Simulation summary

V_O near the interface of orthorhombic HfO2 with its (100) face on amorphous SiO2, interface 2, 3.0 Å deep in orthorhombic HfO2, Hf coordination 4; HSE06 (remark: one site in one model; the defect moves or rebonds away from this site; a nearby site is lower; a lower state of another sort isn't counted; this method missed its lab check); trap level Et(+2/0) referenced to EV of orthorhombic HfO2: 4.29 eV; (+2/0) thermodynamic charge transition level referenced to the conduction-band minimum of orthorhombic HfO2, positive downward: 1.74 eV; Et − Ev (+2/0), a-SiO2: 4.70 eV; trap depth below the conduction band of amorphous SiO2, +2/0 transition: 2.77 eV